Simulation summary

- ZnCd₄STe₄ [R3m, rhombohedral]: PET-OMAD-S (machine-learned potential) compression modulus 44 GPa
- GaNaTe₂ [P4̄m2, tetragonal], -1% biaxial strain in the (001) plane: PET-OMat-S (machine-learned potential) volume per atom 35.0 Å^3/atom